First-principles data

| Compound | System | Method | Remark | Effective activation Gibbs energy at 25 °C (maximum rise above the lowest preceding minimum, reactants included) [kJ mol⁻¹] |
|---|---|---|---|---|
| hydrolysis of the Si–O bond in the SiO2 cluster model Si(OSiH3)F2-OSiH3 by H2O in aqueous solution | no extra explicit H2O, [etchant] = 1 M, alternative associative pathway, not the lowest found | ωB97M-V/C-PCM//B3LYP-D4 | this method missed its lab check | 126.8 |